Computed values

We ran r2SCAN+rVV10 shifted to the HSE06 gap on C10H11ClO3 (Cc) and found that its refractive index in the long-wavelength limit is 1.73, its ε∞ is 3.00, its 589 nm refractive index is 1.77, its Δn (long-wavelength limit) is 0.214, its birefringence Δn at 589 nm is 0.239 and its νd is 28.

When CsFeO2 (Fd-3m) is calculated with r2SCAN+U shifted to the HSE06 gap, the refractive index in the long-wavelength limit is 1.87, the ε∞ is 3.49, the 589 nm refractive index is 1.92, the νd is 24, the threshold energy for direct absorption of 1 per micrometer is 5.07 eV and the calculated onset–gap separation (E_onset − E_gap) is 0.09 eV.

When Ba3P14 (P2_1/c) is calculated with r2SCAN shifted to the HSE06 gap, the refractive index in the long-wavelength limit is 2.74, the ε∞ is 7.53, the 589 nm refractive index is 3.05, the Δn (long-wavelength limit) is 0.068, the birefringence Δn at 589 nm is 0.125 and the threshold energy for direct absorption of 1 per micrometer is 2.57 eV.

We ran r2SCAN shifted to the HSE06 gap on Ba4Ta2O9 (C2/c) and found that its refractive index in the long-wavelength limit is 1.97, its ε∞ is 3.89, its 589 nm refractive index is 2.01, its Δn (long-wavelength limit) is 0.039, its birefringence Δn at 589 nm is 0.042 and its νd is 36.

When Na2Al2TeS3 (C2) is calculated with r2SCAN+rVV10 shifted to the HSE06 gap, the refractive index in the long-wavelength limit is 2.11, the ε∞ is 4.45, the 589 nm refractive index is 2.19, the Δn (long-wavelength limit) is 0.092, the birefringence Δn at 589 nm is 0.110 and the νd is 19.

We ran r2SCAN shifted to the HSE06 gap + spin-orbit coupling on Fr2ZnGe (Cmcm) and found that its refractive index in the long-wavelength limit is 3.24, its ε∞ is 10.5, its 589 nm refractive index is 3.62, its Δn (long-wavelength limit) is 0.589, its birefringence Δn at 589 nm is 0.749 and its threshold energy for direct absorption of 1 per micrometer is 0.98 eV.

When RbK2MoO4 (Fmm2) is calculated with r2SCAN+U shifted to the HSE06 gap, the refractive index in the long-wavelength limit is 1.79, the ε∞ is 3.20, the 589 nm refractive index is 1.85, the Δn (long-wavelength limit) is 0.072, the birefringence Δn at 589 nm is 0.070 and the threshold energy for direct absorption of 1 per micrometer is 2.72 eV.

When PbPt(SO4)2 (C2/m) is calculated with r2SCAN shifted to the HSE06 gap, the refractive index in the long-wavelength limit is 1.79, the ε∞ is 3.22, the 589 nm refractive index is 1.82, the Δn (long-wavelength limit) is 0.105, the birefringence Δn at 589 nm is 0.114 and the νd is 44.